First-principles data

## Co guest atoms at the symmetric (10-12)[1-210] tilt boundary of hcp Ru, solute concentration per unit boundary area: 1.46 nm⁻²
DFT-PBEsol results
remark: the same calculation in r2SCAN missed its lab check
segregation energy from its most stable site in bulk Ru (negative if bound) (most stable site): -0.55 eV